{"compound": "orthorhombic Nb₂MgS₄", "space_group": "#58", "system": "at T = 300 K", "method": "r2SCAN", "frequency below which heat is carried (50%) [cm-1]": 96, "frequency below which heat is carried (90%) [cm-1]": 161}